Compound	Case	Method	Remark	O 1s BE shift vs. mean O BE of the defect-free film [eV]
low-density a-InGaZnO<sub>4</sub> model with ρ = 5.53 g·cm⁻³	O atom (neighbours Ga at 1.81 Å (which has 4 O), In at 2.09 Å (5 O), In at 2.15 Å (5 O), Zn at 2.37 Å (5 O)), melt-quench model no. 8, without defects	HSE06 ΔSCF on r²SCAN geometries	not checked against measurements; a learned potential made the glass	0.11